Q: What does PBE0-D3(BJ)//ωB97X-D3(BJ) give for the gas-phase oxidative addition RuH2(PF3)3 + Si2H6 → RuH2(SiH3)2(PF3)3 (remark: the same calculation in ωB97M-V missed its lab check on transition metals' reaction enthalpies; an atom bridges the metal and another atom in the product; the path may end in a higher isomer of the product)?
A: The ΔH$_{r}$(T = 298 K) is -151.3 kJ mol⁻¹.

Task: estimate the ωB97M-V//ωB97X-D3(BJ) result for the gas-phase abstraction Sc(MeCp)3 + OH → Sc(cyclo[C(CH2)CHCHCHCH])(MeCp)2 + H2O (remark: this method missed its lab check on transition metals' reaction enthalpies).
Answer: ΔH$_{r}$(T = 298 K) -140.0 kJ mol⁻¹, reaction free energy ΔG at 100 °C and 1 bar -142.6 kJ mol⁻¹, reaction free energy ΔG at 200 °C and 1 bar -143.6 kJ mol⁻¹, reaction free energy ΔG at 300 °C and 1 bar -144.7 kJ mol⁻¹ and reaction free energy ΔG at 400 °C and 1 bar -145.8 kJ mol⁻¹